DFT results

PBE run on Cd2BiTaO6 (space group R-3), -2% biaxial strain in the (0001) plane (remark: doubtful) finished: reciprocal of the direction-averaged inverse hole effective mass = 0.679 m_0, E_strained − E_unstrained = 10.33 meV atom⁻¹
PBE run on ordered PbS₀.₅Te₀.₅ (space group Pm) finished: reciprocal of the direction-averaged inverse hole effective mass = 0.174 m_0
PBEsol run on ordered Ge₁.₅Si₁.₅N₄ (space group C2), (010) plane strained biaxially by -2% (remark: doubtful) finished: reciprocal of the direction-averaged inverse hole effective mass = 1.329 m_0
r²SCAN+D3(BJ) run on In₃GaSe₂S₂ (space group P3m1), (0001) biaxial strain, ε∥ = +3%, ε⊥ = 0 finished: reciprocal of the direction-averaged inverse hole effective mass = 0.397 m_0
GLLB-SC run on elpasolite dicesium sodium yttrium hexachloride, under 0.5 GPa (remark: doubtful) finished: reciprocal of the direction-averaged inverse hole effective mass = 2.087 m_0
PBEsol run on ordered Sc₀.₅Al₀.₅N (space group R-3m), +3% [11-20] uniaxial strain, lateral dimensions fixed finished: reciprocal of the direction-averaged inverse hole effective mass = 0.480 m_0, E_strained − E_unstrained = 12.20 meV atom⁻¹, tension-positive uniaxial stress = 12.96 GPa
PBEsol run on ScAlO3 (space group I4/mcm), at 4 GPa (remark: doubtful) finished: reciprocal of the direction-averaged inverse hole effective mass = 1.090 m_0
PBEsol run on MgAl₄ZrN₆ (space group Cm) (remark: doubtful: the k-points may have missed a band edge, or a crossing of bands) finished: reciprocal of the direction-averaged inverse hole effective mass = 1.666 m_0
PBEsol run on cubic trisilicon tetranitride (remark: doubtful) finished: reciprocal of the direction-averaged inverse hole effective mass = 0.780 m_0
r²SCAN+rVV10 run on antimony sulfochloride (space group Pnma) finished: reciprocal of the direction-averaged inverse hole effective mass = 0.680 m_0
PBEsol run on monoclinic InGaO3 (space group C2/m), +3% biaxial strain in the (010) plane (remark: doubtful) finished: reciprocal of the direction-averaged inverse hole effective mass = 4.787 m_0
PBEsol run on ordered Sc₀.₅In₀.₅N (space group P4/mmm), -1% strain applied along the [110] axis finished: reciprocal of the direction-averaged inverse hole effective mass = 0.508 m_0, E_strained − E_unstrained = 1.085 meV atom⁻¹, tension-positive uniaxial stress = -2.855 GPa